Computed values

[DFT-LDA] Ir2Si(001) surface in Pnma, 7.6 Å thick film (remark: doubtful: it includes the strain energy of another functional's geometry): surface energy = 2.5 J/m²
[MACE-MPA-0 (machine-learned potential)] SrCaYO3 in C2/m: transverse speed of sound in a polycrystal = 3.566 km/s, elastic Debye temperature = 469.3 K
[HSEsol] Cu4La5Zn(110) surface in P4/mmm, 5.1 Å thick film: work function = 2.7 eV
[SevenNet-l3i5 (machine-learned potential)] N8TaY3Zr3 in R-3m, neutral interstitial Y (Y_i), pure-element reservoirs, 60-atom supercell: defect formation energy = -3.0 eV
[DFT (PBEsol)] Pd4Ag3Te in I4/mmm, neutral Ag-on-Te antisite, 32-atom cell, from the pure elements: defect formation energy = 0.6 eV
[PET-MAD-S 1.6 (machine-learned potential)] Pb6S5 in C2/m: energy of formation = -0.5 eV per atom
[r2SCAN+D3(BJ)] HfVS4 in P-3m1, Lu substituting for Hf, 1 in 6: lattice constant a = 3.486 Å, lattice constant c = 22.56 Å, mean distance from the doped site to its 6 nearest neighbours = 2.584 Å, change in volume per atom = -0.253 %
[HSE06 hybrid DFT] O4ScY(010) surface in Cm, 5.3 Å thick film: theoretical smallest direct gap = 3.608 eV
[PET-MAD-S 1.6 (machine-learned potential)] Ba5AuAg4 in P4/mmm: volume = 33 Å³ per atom
[vdW-DF2] Cd5HgSe6 in Cm, substitutional Cu impurity at the Cd site (Cu_Cd) (site 4 of 5), site fraction 1/15 (remark: doubtful): net spin moment of the cell = 0.236 μB, largest spin moment on one atom = 0.060 μB
[r2SCAN+SOC] ZrIr2Cu in P4/mmm, Au substituting for Ir, 12.5% Au: density of states within about 0.4 eV of the Fermi level = 0.486 states/eV per atom
[r2SCAN+SOC] Ba2Ge4IrPt3 in P-4m2: density of states within about 0.4 eV of the Fermi level = 0.514 states/eV per atom
[SevenNet-l3i5 (machine-learned potential)] Al2As2Ga3InSb4 in C2: bulk modulus = 51 GPa
[PET-MAD-S 1.6 (machine-learned potential)] AuHf4N2Zn in P-6m2: energy of formation = -1.1 eV per atom
[rev-vdW-DF2] Ge7Ir5 in I4mm, neutral Ge vacancy (V_Ge) (5-fold site), Ge-rich limit, 36-atom supercell (remark: doubtful: it includes the strain energy of another functional's geometry): defect formation energy = 2.4 eV
[r2SCAN+rVV10] Au4Ga3Y2Zn in C222: density of states within about 0.4 eV of the Fermi level = 0.430 states/eV per atom